formula	space group	theory	energy relative to the R-3 structure [meV/atom]
LiNbO$_3$	C2/m	MACE-MPA-0 (machine-learned potential)	31.80